Calculated properties

compound & symmetry & system & functional & remark & result \\
\hline
trigonal rhodium iridium silicide RhIr2Si2 & No. 164 & 193Ir Mössbauer spectroscopy & DFT (r2SCAN) & - & chemical isomer shift of Ir relative to iridium metal -0.32 mm/s \\
monoclinic sodium palladium uranium sulfide Na2Pd2US4 & No. 12 & - & hybrid DFT (HSE06) & - & theoretical energy gap 0.26 eV \\
tetragonal hafnium nickel iridium silicide Hf2NiIr3Si4 & No. 115 & - & DFT (r2SCAN) & - & interband ε2 at 0.5 eV 57; interband ε2 at 0.75 eV 41; interband ε2 at 1 eV 24; interband ε2 at 1.25 eV 25; interband ε2 at 1.5 eV 27; interband ε2 at 2 eV 17 \\
monoclinic manganese vanadium iodide Mn2VI6 & No. 12 & - & r2SCAN+U+rVV10 & - & me* along b 0.58 m0; electron effective mass along a direction 24° from [101] 2.8 m0; electron effective mass along a direction 17° from [10−1] 33 m0 \\
C22H12Br2N2O2 & Pc & - & r2SCAN+rVV10 & - & dNN(C–H) 1.08 angstrom; dNN(O–N) 1.21 angstrom; dNN(C–N) 1.32 angstrom; minimum C–C interatomic distance 1.36 angstrom; dNN(C–Br) 1.88 angstrom \\
orthorhombic Ba2GeInSe5 & No. 36 & - & r2SCAN+rVV10 & - & number of electrons in occupied 5p states per Ba atom 6.0; barycentre of the filled part of the Ba 5p band referenced to the Fermi energy -12.64 eV; number of electrons in occupied 5s states per In atom 1.0; barycentre of the filled part of the In 5s band referenced to the Fermi energy -6.23 eV; number of electrons in occupied 5p states per In atom 1.6; number of electrons in occupied 4s states per Ge atom 1.7 \\
Ti5Ni2Zn4 & Pbam & - & DFT (r2SCAN) & - & magnetization 0.13 T; Fermi-level spin polarization -8 % \\
triclinic AuBaF6H & No. 2 & - & DFT (r2SCAN) & - & energy spacing of the two uppermost valence bands 0.09 eV \\
tetragonal Fe-Ni-Ir compound Fe5Ni2Ir & No. 139 & - & DFT (r2SCAN) & - & minimum Fe–Fe interatomic distance 2.52 angstrom; dNN(Fe–Ir) 2.52 angstrom; dNN(Fe–Ni) 2.52 angstrom \\
CoPO4 & Pnma & - & r2SCAN+U & - & hole effective mass along b 3.0 m0; effective hole mass parallel to a 10 m0; hole effective mass along c 14 m0 \\
tetragonal Mg-In-Al compound Mg12In3Al & No. 123 & - & DFT (r2SCAN) & - & theoretical energy gap 0.00 eV \\
Tl4SIF & P21/m & - & r2SCAN+rVV10 & - & mean atomic volume 29.6 Å³/atom \\
orthorhombic Sr-Mg-Zn compound Sr3MgZn & No. 63 & - & DFT (r2SCAN) & - & Sr 4d PDOS at EF (states/eV/Sr atom) 0.90; Zn 3d PDOS at EF (states/eV/Zn atom) 0.004 \\
trigonal Cm2GeCl2 & No. 164 & - & r2SCAN+rVV10 & - & electron effective mass m* 0.36 m0 \\
Ca2IrPt3Sn4 & P-4m2 & - & DFT (r2SCAN) & - & number of electrons in occupied 5d states per Ir atom 8.2; barycentre of the filled part of the Ir 5d band referenced to the Fermi energy -2.72 eV; number of electrons in occupied 5d states per Pt atom 9.1; barycentre of the filled part of the Pt 5d band referenced to the Fermi energy -3.73 eV; number of electrons in occupied 5s states per Sn atom 1.5; barycentre of the filled part of the Sn 5s band referenced to the Fermi energy -8.08 eV \\
hexagonal Hf-Ti-Al compound Hf2TiAl3 & No. 194 & - & DFT (r2SCAN) & - & mean Bader charge on hafnium atoms 0.87 e; mean Bader charge on titanium atoms 0.70 e; mean Bader charge on aluminum atoms -0.81 e \\
Bi2Ta6O19 & P63/mcm & - & DFT (r2SCAN) & elastically unstable & density 8.65 g/cm3 \\
hexagonal niobium gold indium carbide Nb4AuInC2 & No. 187 & - & DFT (r2SCAN) & - & L* (CIELAB colour) 76; CIE a* 4; CIELAB b* -2; CIELAB chroma C* 4 \\
trigonal Cl2SiY2 & No. 164 & - & r2SCAN+rVV10 & - & number of electrons in occupied 4d states per Y atom 1.7; band center ε_4d − E_VBM of occupied Y states -2.79 eV; number of electrons in occupied 3p states per Si atom 3.3; band center ε_3p − E_VBM of occupied Si states -1.42 eV; number of electrons in occupied 3p states per Cl atom 5.4; band center ε_3p − E_VBM of occupied Cl states -5.22 eV \\
hexagonal La-Y-Bi compound La3YBi5 & No. 193 & - & r2SCAN+rVV10 & - & DOS at EF 0.37 per eV per atom \\
half-Heusler CoSbTi & - & - & DFT (r2SCAN) & - & theoretical direct gap Eg^dir 1.93 eV; theoretical band gap with SOC 1.18 eV \\
tetragonal Zr-Au-Ga compound Zr2AuGa2 & No. 127 & - & DFT (r2SCAN) & - & shear modulus μ 86.0 GPa; elastic modulus (E) 213 GPa; Poisson ratio 0.24; density 9.37 g/cm3; incompressibility K 135 GPa; universal anisotropic index 0.29 \\
Sc5SiTe5 & C2/m & - & r2SCAN+rVV10 & - & bulk modulus B0 60 GPa \\
monoclinic rubidium uranium chloride RbUCl4 & No. 15 & - & r2SCAN+U & - & theoretical energy gap 0.39 eV \\
monoclinic barium calcium telluride Ba5CaTe6 & No. 12 & - & r2SCAN+rVV10 & - & electron effective mass m* 0.39 m0 \\
tetragonal calcium platinum gallium arsenide Ca2Pt7GaAs3 & No. 119 & - & DFT (r2SCAN) & - & electric field gradient Vzz at Ca 1.09 ×10²¹ V/m²; EFG asymmetry (Ca) 0.72; magnitude of the Ca quadrupole coupling constant 1.08 MHz; position of the highest-frequency peak in the calcium NQR spectrum 0.218 MHz; electric field gradient Vzz at Ga -0.67 ×10²¹ V/m²; EFG asymmetry (Ga) 0.00 \\
orthorhombic Sc-Zr-Ag compound Sc3Zr2Ag3 & No. 71 & - & DFT (r2SCAN) & - & unscreened intraband plasma energy 3.38 eV; minimum unscreened plasma energy over polarizations 2.97 eV; lowest plasmon energy ħω_pl 12.49 eV; plasmonic quality factor −ε1/ε2 at 633 nm 0.32; solar-weighted absorptance of an optically thick sample 40 %; daylight transmittance of a 10 nm film 31 % \\
Ba3In2GeSi & Imm2 & - & DFT (r2SCAN) & - & interband ε2 at 0.5 eV 7.8; interband ε2 at 0.75 eV 8.6; interband ε2 at 1 eV 11; interband ε2 at 1.25 eV 13; interband ε2 at 1.5 eV 12; interband ε2 at 2 eV 14 \\
monoclinic C2Fe2Na5O14P2 & No. 6 & - & r2SCAN+U shifted to the HSE06 gap & - & long-wavelength refractive index 1.65; electronic contribution to the dielectric constant 2.72; refractive index at 589 nm 1.69; zero-frequency electronic birefringence Δn(0) 0.100; optical birefringence at 589 nm 0.113; optical absorption edge at 1 μm⁻¹ (direct transitions only) 2.39 eV \\
Tl5Sb2Br12 & C2/m & - & r2SCAN+rVV10 & - & mean Bader charge on thallium atoms 0.74 e; mean Bader charge on antimony atoms 1.41 e; mean Bader charge on bromine atoms -0.54 e \\
monoclinic GeO6Ta2 & No. 9 & - & DFT (r2SCAN) & - & me* (DOS) 8.2 m0; electron effective density of states (Nc) at 300 K 5.9e+20 cm^-3; energy separation to the next conduction band 0.11 eV; hole effective mass mp* 2.4 m0; hole DOS mass mdh 4.3 m0; effective density of states at the valence band edge at 300 K 2.3e+20 cm^-3 \\
ZnGa8 & I4/mmm & - & DFT (r2SCAN) & - & minimum Ga–Ga interatomic distance 2.67 angstrom; minimum Zn–Zn interatomic distance 2.67 angstrom \\